| Crystal | Space group | System | Method | vF (Fermi-surface average) [×10⁵ m/s] |
|---|---|---|---|---|
| hexagonal close-packed zinc | - | r2SCAN-optimized geometry | PBEsol | 15.8 |
| Pd1 Y1 | Cmcm, orthorhombic | r²SCAN meta-GGA geometry, axes labelled b, c, a from longest to shortest | r2SCAN+SOC | 5.74 |
| Mo3Al2C | P4132 | r2SCAN structure | r2SCAN | 2.24 |
| Lu1 Ni1 P1 | P6_3/mmc, hexagonal | r2SCAN-optimized geometry | HSE06 | 6.27 |
| hexagonal rhenium diboride | - | r2SCAN-optimized geometry | HSE06 | 10.0 |
| Bi8 I1 Ni8 S1 | P4, tetragonal | r2SCAN-optimized geometry | LAK | 3.33 |
| Al5 Mo1 | R-3c, rhombohedral | r2SCAN-optimized geometry | LAK | 6.96 |
| LuMo6Se8 Chevrel phase | - | r2SCAN-optimized geometry | LAK | 1.55 |